DFT results

r2SCAN+rVV10 run on neighbouring Nb_W + C_S defect pair in a free-standing 2H-WS2 monolayer (remark: such values missed their lab check) finished: transition level above valence band (+1/0) = -0.20 eV, transition level below conduction band (+1/0) = 2.18 eV, transition level relative to the vacuum level (+1/0) = -6.16 eV, transition level above valence band (0/-1) = 0.69 eV, transition level below conduction band (0/-1) = 1.29 eV, transition level relative to the vacuum level (0/-1) = -5.27 eV
dielectric-dependent range-separated hybrid r2SCAN run on Hf substituting for Se in free-standing monolayer 2H-MoSe2 (remark: such values missed their lab check) finished: transition level above valence band (+1/0) = 0.50 eV, transition level below conduction band (+1/0) = 1.94 eV, transition level relative to the vacuum level (+1/0) = -5.49 eV
DD-r2SCAN run on Si (elemental silicon), Se(Si)–Cl(i) complex, total spin moment of 0 μB in the +1 charge state and 1 μB in the 0 charge state (remark: it has rearranged away from the named sites) finished: transition level above valence band (+1/0) = 1.02 eV, transition level below conduction band (+1/0) = 0.13 eV
DD-r2SCAN run on α-quartz SiO2 in P3221, Mg on Si's site next to Mg on Si's site, in its lowest form at each charge (remark: not checked against measurements) finished: transition level above valence band (0/-1) = 4.45 eV